* amorphous In-Ga-Zn oxide (In:Ga:Zn = 5:1:3), O atom (neighbours In at 1.99 Å (which has 5 O), In at 2.04 Å (6 O), In at 2.11 Å (6 O)), defect-free, quenched sample 4: HSE06 ΔSCF on r2SCAN geometries (remark: not checked against measurements; a learned potential made the glass) core-level O 1s binding-energy shift (relative to its element's mean in the defect-free film) -0.24 eV
* diamond-cubic Ge, migration of the Ru interstitial, path: the lowest for long-range travel, charge 0: DFT-r2SCAN (remark: this method missed its lab check) lowest principal value of the saddle's elastic dipole less the ground state's orientation average (positive if it expands the crystal) 1.9 eV, middle principal value of the saddle's elastic dipole less the ground state's orientation average (positive if it expands the crystal) 2.9 eV, highest principal value of the saddle's elastic dipole less the ground state's orientation average (positive if it expands the crystal) 5.7 eV
* amorphous mixed oxide of indium, gallium and zinc in the atomic proportions 2:1:2, In atom (neighbours O at 2.17, 2.23, 2.23, 2.26, 2.27, 2.28 and 2.42 Å; nearest metal Ga at 3.07 Å; 4.16 Å from the defect) at an O vacancy (charge +1; the missing O was bonded to 1 In, 1 Ga and 1 Zn; nearest metals Zn at 1.8 Å, In at 1.9 Å, Ga at 2.4 Å, Zn at 3.0 Å and In at 3.3 Å): HSE06 on r2SCAN geometries (remark: a learned potential made the glass; this form is never the stable one in HSE06) net s spin on the atom (in its PAW sphere) 0.002 electrons, net p spin on the atom (in its PAW sphere) 0.001 electrons, net d spin on the atom (in its PAW sphere) 0.000 electrons
* OH⁻ attack on an In(OH)F(H2O)-OIn(OH)2(H2O) cluster representing In2O3 with In–O bond rupture in aqueous medium, 3 extra explicit H2O, [etchant] = 1 M, hydrolysis pathway: LC-ωPBE-D3(BJ)/SMD//B3LYP-D4 (remark: this method missed its lab check; the metal has fewer neighbors than in many solids, so may react far more easily than its film; the metal may hold too few waters; ωB97M-V's barriers on metals are below measured ones; forms with a further bridge, which can be much lower, were left out) Gibbs energy barrier at 25 °C (largest rise from the reactants or any minimum reached first) 33.1 kJ/mol, log10 of the Eyring rate per bond in s⁻¹ (25 °C, 1 mol/L of etchant) 7.0
* hexafluoroacetylacetone (enol) adsorbed on α-cristobalite SiO2(101) with 4.9 single silanols per nm², molecular adsorption, coverage 0.61 nm⁻²: r2SCAN+rVV10 shortest hydrogen bond (O-H···O, from the surface's H to the acceptor) 2.00 Å
* product complex of the gas-phase ligand exchange ZnCl2 + Zn(C2H5)2 → Zn(C2H5)Cl + Zn(C2H5)Cl, in the singlet electronic state: ωB97M-V//ωB97X-D3(BJ) (remark: not checked against measurements) enthalpy at 298 K relative to the separated reactants -116.2 kJ/mol
* a-Al2O3 slab with 7.2 surface OH per nm², reaction O-H* + Hf(NMe2)4 → O-Hf(NMe2)3* + HNMe2 (Hf(NMe2)4 = tetrakis(dimethylamido)hafnium) at a full inhibitor layer of bis(dimethylamino)dimethylsilane (bound by SiMe2(NMe2)2 + H* → SiC4H12N* + C2H7N; 1.8 per nm²), less one molecule per cell,, lateral cell area 1.11 nm², under 10 Pa of gas: transition-state theory on HSE06-D3(BJ)//r2SCAN+rVV10 (remark: not checked against measurements; one patch of a glass that a learned potential made; other bonds change too; the slab has a lower form; with estimated vibrations) log10 of the reverse rate constant in s⁻¹ (250 °C) -3.3, Arrhenius activation energy of desorption of the gaseous product (250 °C) 1.40 eV, log10 of the rate constant of desorption of the gaseous product in s⁻¹ (250 °C) 3.3
* SiF3N(CH3)2* dissociation to N(CH3)2* + SiF3* on Si-terminated WSi2(112) (tetragonal phase): optB88-vdW//rev-vdW-DF2 (remark: the same calculation in rev-vdW-DF2 missed its lab check) activation barrier from the adsorbed reactant 0.66 eV, energy of the transition state relative to the gas-phase reactant -0.24 eV
* amorphous Si3N4 with 4.3 F and 4.3 NH per nm², etch step (*N)2SiF2 + HF(g) + H2O(g) → (*N)SiF3 + *NH + H2O(g) (HF breaking the Si-N back bond, with H2O as the proton's relay; once the site has reacted with 1 HF), at the Si that starts bonded to F at 1.58, F at 1.58, N at 1.72 and N at 1.74 Å, whose 1.72 Å bond breaks, 1.16 nm² cell: HSE06-D3(BJ)//r2SCAN+rVV10 (remark: not checked against measurements; its edge-sharing tetrahedra may be unusually reactive; one patch of a glass that a learned potential made; one site of one small amorphous model; the surface is metastable, as it has a lower form) reaction energy (from the separated reactants to the separated products) -0.93 eV, reaction energy (from the separated reactants to the adsorbed products, before desorption) -1.38 eV
* Cu3Au-type Mg3In, monocrystalline, zero surface specularity, mean over crystallographic orientations: RPBE + a Boltzmann size-effect model (remark: not checked against measurements; its bulk resistivity comes from a calculation that missed its lab check) square-wire resistivity at 295 K (5 nm wide) 24.1 μΩ cm, square-wire resistivity at 295 K (10 nm wide) 15.1 μΩ cm, square-wire resistivity at 295 K (20 nm wide) 10.6 μΩ cm, square-wire resistivity at 295 K (50 nm wide) 7.84 μΩ cm
* wz-Zn0.67Mg0.33O with Zr and compensating vacancies on 2.08% and 2.08% of the cation lattice sites, respectively, cell and ions relaxed to zero stress, one Zn30Mg16ZrO48 SQS cell, single ferroelectric domain: DFT-r2SCAN (remark: not checked against measurements) piezoelectric constant e33 1.74 C/m², piezoelectric constant e31 -0.56 C/m², piezoelectric constant e15 -0.40 C/m², piezoelectric constant e31,f of a clamped film -1.76 C/m²
* diamond cubic Si, substitutional N dopant (N(Si)): DFT-HSE06 (remark: this method missed its lab check on levels) emission width at 300 K (electron capture at charge +1) 0.29 eV